Computed values

formula; case; theory; remark; initial-state contribution to the O 1s binding energy shift from the average over O atoms in the defect-free film [eV]; defect-induced initial-state shift in the O 1s binding energy of the same atom [eV]
indium gallium oxide (amorphous, 1 In per 2 Ga); "O atom (bonded to 3 Ga; 2.88 Å from the defect) at an O vacancy with one H 4.3 Å away (charge +1; as H on metal; the missing O was bonded to 1 In and 2 Ga; the metals nearest to the vacant site are Ga at 1.9 Å, In at 2.0 Å, Ga at 2.3 Å, In at 2.9 Å and Ga at 3.5 Å)"; r2SCAN; "not checked against measurements; a learned potential made the glass; without the cell's charged background, about 0.2 eV higher per unit of positive charge; with the core hole its sign may differ"; 0.34; 0.09
amorphous In-Ga oxide (In:Ga = 1:5); "O atom (bonded to 3 Ga; 3.61 Å from the defect) at interstitial H (charge -1; as H on metal; nearest metals Ga at 1.6 Å, Ga at 2.3 Å, Ga at 2.4 Å, Ga at 2.9 Å and In at 3.2 Å)"; r2SCAN; "not checked against measurements; a learned potential made the glass; usually not the lowest form at this charge; without the cell's charged background, about 0.2 eV higher per unit of positive charge; with the core hole its sign may differ"; 0.14; -0.04
a-InGaZnO (In:Ga:Zn = 1:3:2); "O atom (bonded to 1 In, 1 Ga and 1 Zn; 3.08 Å from the defect) at interstitial H (charge -1; as a hydroxyl; nearest metals Zn at 2.4 Å, Zn at 2.4 Å, Zn at 2.4 Å, Ga at 2.6 Å and In at 2.7 Å)"; r2SCAN; "not checked against measurements; a learned potential made the glass; metals trap two of the electrons, and in HSE06 such forms are almost never as stable as charge +1; includes a lasting rearrangement of the glass; without the cell's charged background, about 0.2 eV higher per unit of positive charge; with the core hole its sign may differ"; -0.50; -0.09
gallium zinc oxide (amorphous, 1 Ga per 2 Zn); "O atom (bonded to 1 Ga and 2 Zn; 3.73 Å from the defect) at an O vacancy (charge +2; the missing O was bonded to 1 Ga and 2 Zn; nearest metals Zn at 2.0 Å, Ga at 2.0 Å, Zn at 2.2 Å, Ga at 3.2 Å and Zn at 3.2 Å)"; r2SCAN; "not checked against measurements; a learned potential made the glass; includes a lasting rearrangement of the glass; without the cell's charged background, about 0.2 eV higher per unit of positive charge; with the core hole its sign may differ"; -0.59; -0.10
amorphous In-Zn oxide (In:Zn = 1:2); "O atom (bonded to 2 In and 2 Zn; 3.75 Å from the defect) at interstitial H (charge -1; as a hydroxyl; nearest metals Zn at 2.4 Å, Zn at 2.4 Å, In at 2.6 Å, In at 2.7 Å and Zn at 2.7 Å)"; r2SCAN; "not checked against measurements; a learned potential made the glass; it may ionize in a larger cell; metals trap two of the electrons, and in HSE06 such forms are almost never as stable as charge +1; includes a lasting rearrangement of the glass; without the cell's charged background, about 0.2 eV higher per unit of positive charge; with the core hole its sign may differ"; -0.07; -0.44
indium gallium oxide (amorphous, 2 In per 1 Ga); "O atom (bonded to 3 In and 1 Ga; 3.28 Å from the defect) at an O vacancy (charge 0; the missing O was bonded to 3 In; nearest metals In at 1.7 Å, In at 2.0 Å, In at 2.2 Å, In at 3.2 Å and In at 3.3 Å)"; r2SCAN; "not checked against measurements; a learned potential made the glass; with the core hole its sign may differ"; 0.28; 0.10
a-InGaZnO (In:Ga:Zn = 2:1:3); "O atom (bonded to 2 Ga and 1 Zn; 3.36 Å from the defect) at interstitial H (charge -1; as a hydroxyl; nearest metals Zn at 2.3 Å, Zn at 2.3 Å, Zn at 2.5 Å, Zn at 2.6 Å and Zn at 2.8 Å)"; r2SCAN; "not checked against measurements; a learned potential made the glass; metals trap two of the electrons, and in HSE06 such forms are almost never as stable as charge +1; includes a lasting rearrangement of the glass; without the cell's charged background, about 0.2 eV higher per unit of positive charge; with the core hole its sign may differ"; 0.41; 0.09
a-InGaZnO (In:Ga:Zn = 3:2:1); "O atom (bonded to 2 In and 1 Ga; 3.38 Å from the defect) at an O vacancy (charge 0; the missing O was bonded to 3 In; nearest metals In at 1.7 Å, In at 2.0 Å, In at 2.3 Å, Ga at 3.0 Å and Ga at 3.5 Å)"; r2SCAN; "not checked against measurements; a learned potential made the glass; with the core hole its sign may differ"; 0.21; -0.19
indium gallium oxide (amorphous, 3 In per 1 Ga); "O atom (bonded to 3 In and 1 Ga; 3.41 Å from the defect) at an O vacancy holding one H (charge +1; as H on metal; the missing O was bonded to 3 In and 1 Ga; nearest metals Ga at 2.0 Å, In at 2.1 Å, In at 2.2 Å, In at 2.4 Å and In at 3.6 Å)"; r2SCAN; "not checked against measurements; a learned potential made the glass; without the cell's charged background, about 0.2 eV higher per unit of positive charge; with the core hole its sign may differ"; 0.40; 0.03
gallium zinc oxide (amorphous, 1 Ga per 1 Zn); "O atom (bonded to 1 Ga and 3 Zn; 3.62 Å from the defect) at an O vacancy holding one H (charge +1; as H on metal; the missing O was bonded to 2 Ga and 1 Zn; nearest metals Zn at 1.9 Å, Ga at 2.0 Å, Ga at 3.1 Å, Zn at 3.3 Å and Zn at 3.5 Å)"; r2SCAN; "not checked against measurements; a learned potential made the glass; without the cell's charged background, about 0.2 eV higher per unit of positive charge; with the core hole its sign may differ"; 0.41; 0.09
amorphous In-Zn oxide (In:Zn = 2:1); "O atom (bonded to 2 In and 2 Zn; 2.90 Å from the defect) at an O vacancy with one H 2.8 Å away (charge -1; as H on metal; the missing O was bonded to 3 In; the metals nearest to the vacant site are In at 1.4 Å, Zn at 2.0 Å, Zn at 2.4 Å, In at 2.5 Å and Zn at 3.2 Å)"; r2SCAN; "not checked against measurements; a learned potential made the glass; the structure isn't a minimum in HSE06; it may ionize in a larger cell; metals trap two of the electrons, and in HSE06 such forms are almost never as stable as charge +1; without the cell's charged background, about 0.2 eV higher per unit of positive charge; with the core hole its sign may differ"; 0.70; 0.14
amorphous Ga-Zn oxide (Ga:Zn = 1:5); "O atom (bonded to 4 Zn; 3.45 Å from the defect) at an O vacancy (charge +2; the missing O was bonded to 1 Ga and 2 Zn; nearest metals Zn at 2.0 Å, Zn at 2.7 Å, Ga at 2.7 Å, Zn at 2.8 Å and Zn at 3.0 Å)"; r2SCAN; "not checked against measurements; a learned potential made the glass; includes a lasting rearrangement of the glass; without the cell's charged background, about 0.2 eV higher per unit of positive charge; with the core hole its sign may differ"; 0.04; 0.06